Crystal  Space group  Method  Result
V12Pt3As  No. 47  DFT (r2SCAN)  calculated band-gap energy 0.00 eV
NiAgAu2  No. 123  DFT (r2SCAN)  CIE 1976 lightness 83; a* (CIELAB colour) 0.00; CIELAB b* 5; CIELAB chroma C* 5